Simulation summary

We ran PBEsol on Pb substituting for Ga (4-fold site) in Y2Pt4Ga3Si in C222 (1 in 9) (remark: doubtful: it relaxed to a cell whose proportions differ from the given one's by over 8%) and found that its energy of substitution is 2.35 eV. When lutetium substituting for niobium in A15 Nb₃Au (1 out of 24) is calculated with HSE06, the N(E) within ~0.4 eV of E_F is 0.896 states/eV per atom. When Ca substituting for Sn in Ta3Sn in Pm-3n (1 in 8) is calculated with r²SCAN+SOC, the N(E) within ~0.4 eV of E_F is 0.903 states/eV per atom. We ran BEEF-vdW on BaCa₂Zn₂Ga₂ in R3̄m (remark: doubtful: it includes the strain energy of another functional's geometry) and found that its formation energy is -0.35 eV per atom. When aluminum substituting for zinc in Sr₂ZnSb₂ in Cmc2₁ (1 out of 6) is calculated with PBEsol, the calculated largest eigenvalue gap in the neighborhood of the Fermi level is 0.302 eV and the calculated E_gap (HOMO-LUMO) is 0.000 eV. When SrAu₂SnSe₄ in I222 is calculated with SOGGA, the calculated lowest direct bandgap is 1.016 eV. When Ta3NbW4 in Pmmm is calculated with r2SCAN, the lattice constant a is 3.226 Å, the lattice parameter b is 4.565 Å and the lattice constant c is 9.127 Å. When a neutral oxygen vacancy in Ag₂PdO₂ in C2/m (supercell of 35 atoms) is calculated with RS-DDH, the calculated largest eigenvalue gap in the neighborhood of the Fermi level is 1.155 eV and the calculated E_gap (HOMO-LUMO) is 1.155 eV. We ran SG4 on the (10-10) surface of PdNiSn in P-62m (18.4 Å film) (remark: doubtful: it includes the strain energy of another functional's geometry) and found that its γ_surf is 1.65 J/m². When selenium substituting for phosphorus (next to 3 Ti and 3 V) in TiV₃C₂P₂ in P3m1 (1 out of 8) is calculated with PBEsol, the energy of substitution is 0.46 eV. When Ti₂Al₃Pt₃ in Pmmn is calculated with PBEsol, the transverse elastic wave velocity in the polycrystal is 2.641 km/s and the Debye temperature Θ_D from the average sound velocity is 355.9 K. When the (110) surface plane of Sc₃Rh₂Al in P4/mmm (9.1 Å slab) is calculated with HSE06 (remark: doubtful), the N(E) within ~0.2 eV of E_F is 0.539 states/eV per atom. When a neutral zinc vacancy in RbAgZnS₂ in Cmme (supercell of 40 atoms) is calculated with r2SCAN, the mean outward relaxation of the nearest neighbours around the defect is 0.263 Å and the maximum atomic displacement in the host lattice is 0.274 Å. When the (001) surface plane of MgAgF₄ in P2₁/c (13.5 Å slab) is calculated with HSE06, the workfunction is 7.41 eV. When IrPtSi in F-43m is calculated with PBEsol, the bulk modulus K is 259 GPa. When a neutral calcium vacancy (13-fold site) in SrCa₃Zn₂ in P4mm (relative to the pure elements, supercell of 24 atoms) is calculated with rev-vdW-DF2 (remark: doubtful: it includes the strain energy of another functional's geometry), the E_form is 1.74 eV.